Computed values

With r2SCAN, we obtain for the (101) face of AgCa$_2$Pd$_2$ (space group No. 71) (outermost layer Ag, subsurface Ca and, on the other side, outermost layer Ca, subsurface 2 Pd) a mean E$_{surf}$ of 0.99 J m-2 and an average isotropic surface stress (positive = tensile) of 1.3 N/m.

Calculations on the (10$\bar{1}$1) face of AgCr$_8$Mn$_3$S$_{16}$ (space group No. 160) (outermost layer half a plane of S, subsurface S and, on the other side, outermost layer half a plane of S, subsurface Cr) with r2SCAN yield a mean E$_{surf}$ of 0.85 J m-2 and an average isotropic surface stress (positive = tensile) of 0.5 N/m.

Calculations on the (0001) face of CSc$_3$ (space group No. 166) (outermost layer Sc, subsurface C and, on the other side, outermost layer Sc, subsurface Sc and C) with r2SCAN yield a mean E$_{surf}$ of 0.94 J m-2 and an average isotropic surface stress (positive = tensile) of -0.1 N/m.

Calculations on the (001) face of Al$_3$La$_5$Ni$_2$ (space group No. 63) (outermost layer Ni, subsurface La$_2$Al$_2$ and, on the other side, outermost layer La$_3$Al, subsurface Ni) with r2SCAN yield a mean E$_{surf}$ of 1.01 J m-2 and an average isotropic surface stress (positive = tensile) of 0.7 N/m.

With r2SCAN, we obtain for the (110) face of AuBiZr$_6$ (space group No. 200) (outermost layer half a plane of AuBi, subsurface 2 Zr) a mean E$_{surf}$ of 1.69 J m-2 and an average isotropic surface stress (positive = tensile) of 1.7 N/m.

Calculations on the (101) face of CuInSTe (space group No. 24) (outermost layer Cu, subsurface Te and, on the other side, outermost layer S, subsurface In) with r²SCAN+rVV10 yield a mean E$_{surf}$ of 0.48 J m-2 and an average isotropic surface stress (positive = tensile) of 0.3 N/m.

Calculations on the (011) face of Cu$_2$SiTe$_3$ (space group No. 44) (outermost layer half a plane of Cu, subsurface Te and Si and, on the other side, outermost layer half a plane of Cu, subsurface Te and Cu) with r²SCAN+rVV10 yield a mean E$_{surf}$ of 0.52 J m-2 and an average isotropic surface stress (positive = tensile) of 0.0 N/m.

Calculations on the (010) face of YbBCO (Ba$_2$Cu$_3$O$_7$Yb) (outermost layer Ba$_2$YbO$_3$, subsurface Cu$_3$O$_4$ and, on the other side, outermost layer Cu$_3$O$_4$, subsurface Ba$_2$YbO$_3$) with r2SCAN yield a mean E$_{surf}$ of 1.16 J m-2 and an average isotropic surface stress (positive = tensile) of 2.5 N/m.

Calculations on the (100) face of half-Heusler yttrium palladium bismuthide (outermost layer YBi, subsurface Pd and, on the other side, outermost layer Pd, subsurface YBi) with r2SCAN yield a mean E$_{surf}$ of 1.07 J m-2 and an average isotropic surface stress (positive = tensile) of 0.7 N/m.

Calculations on the (111) face of ε-FeSi-type nickel monosilicide (outermost layer Ni, subsurface 3 Si and, on the other side, outermost layer Si, subsurface 3 Ni) with r2SCAN yield a mean E$_{surf}$ of 1.08 J m-2 and an average isotropic surface stress (positive = tensile) of 4.3 N/m.

With r2SCAN, we obtain for the (21$\bar{3}$0) face of ordered Mg$_{0.125}$Zn$_{0.875}$O (space group No. 156) (outermost layer Zn$_2$O$_2$, subsurface Zn$_2$O$_2$ and Zn$_2$O$_2$ and, on the other side, outermost layer MgZnO$_2$, subsurface Zn$_2$O$_2$) a mean E$_{surf}$ of 1.21 J m-2 and an average isotropic surface stress (positive = tensile) of -0.8 N/m.

Calculations on the (101) face of CoGe$_2$LaMn (space group No. 119) (outermost layer Ge, subsurface Co and, on the other side, outermost layer Ge, subsurface Mn) with r2SCAN yield a mean E$_{surf}$ of 1.40 J m-2 and an average isotropic surface stress (positive = tensile) of 0.6 N/m.